DFT results

rev-vdW-DF2 gives the (110) surface of Ni3Al4 (C2/m) (3.6 Å film) a calculated band gap of 0.00 eV.
PET-MAD-S 1.6 (machine-learned potential) gives Hf3S5Se2SnTe (#8) a volume of 24.9 Å³ per atom.
GFN1-xTB (tight binding) predicts that an isolated sheet of Pt2SSe3 has a highest zone-centre vibration of the computed cell of 284.0 cm⁻¹.
LDA predicts that Sb substituting for Se (site 1 of 3) in Zn6S2Se3Te (P3m1) (1 in 9) (remark: doubtful: it includes the strain energy of another functional's geometry) has a substitution energy of 2.33 eV.
PBEsol gives a (110)-oriented surface of chalcopyrite zinc germanium phosphide (#122) (3.8 Å thick) an electron affinity of 4.43 eV. Measurements on ZnGeP2 (I-42d) find an electron affinity of 3.58 eV.
PET-OMAD-S (machine-learned potential) predicts that S at the P position in As2Ga3P (#44) (1 of 5 replaced) has a substitution energy of -0.29 eV.
PET-OMAD-S (machine-learned potential) gives a neutral vacant Se site (site 1 of 2) in Cd3S2Se (#156) (36-atom cell, chemical potentials of the pure elements) a formation energy of 2.57 eV.
LDA gives an isolated sheet of tungsten sulfoselenide a highest zone-centre vibration of the computed cell of 415.8 cm⁻¹.
PBE gives a neutral vacant Al site in AlBiW (#107) (supercell of 27 atoms) a mean outward shift of the defect site's first shell of neighbours of -0.012 Å and a largest shift of a host atom of 0.392 Å.
rev-vdW-DF2 gives calcium digermanide (#164) (remark: doubtful: it includes the strain energy of another functional's geometry) a formation energy of -0.50 eV per atom.
rev-vdW-DF2 predicts that GeS2Sb2Te2 (#160) has a volume of 27.0 Å³ per atom.
PBEsol predicts that an isolated sheet of ClHf2PS2 has a lattice constant a of 3.627 Å, a lattice constant b of 6.304 Å, a mean distance to the nearest neighbour of 2.520 Å, a height between the outermost atoms of 2.976 Å and a mean distance from S to its 3 nearest neighbours of 2.524 Å.
HSE06@PBE gives a (010)-oriented surface of Ge3S2Sn2Te3 (#8) (6.2 Å thick) an ionization energy of 4.57 eV.
PW91 gives layered hexagonal aluminum nitride (#194) a calculated widest gap near the Fermi level of 3.497 eV and a calculated gap between filled and empty levels of 3.497 eV. Measurements on AlN (wurtzite, P63mc) find a band gap of 6.28 eV (300 K).
Buckingham (force field) gives a (010)-oriented surface of titanium dioxide (#62) (9.2 Å thick) (remark: doubtful) a surface energy of 0.93 J/m². In experiments on TiO2 (rutile, P42/mnm), the mean surface energy is 2.2 J/m² (anhydrous surface).
PET-OMat-S (machine-learned potential) gives a (11-20)-oriented surface of C3Ge3Si2 (#156) (6.6 Å thick) a surface energy of 0.91 J/m².